First-principles data

initially clean NbN(100) after adsorption of 20.6 H atoms per nm², 0.78 nm² cell by r²SCAN+rVV10 (remark: a rebuilt layer, which a real surface needn't reach) => initial-state mean Bader charge of the surface niobium atoms that go on to bond 1 added H 1.72 e, mean Bader charge of surface Nb bonded to 1 added H, after modification 1.65 e, mean Nb–N back-bond length before modification, for back bonds that stay intact, surface Nb bonded to 1 of the added H 2.206 Å, mean Nb–N back-bond length after modification, intact back bonds of surface Nb bonded to 1 added H 2.225 Å